First-principles data

| crystal | symmetry | theory | lattice mismatch strain with GaAs(001) for the best simple match that retains symmetry [%] |
|---|---|---|---|
| Fe$_{5}$Co$_{4}$Al | P4/mmm, #123 | r2SCAN meta-GGA | 0.1 |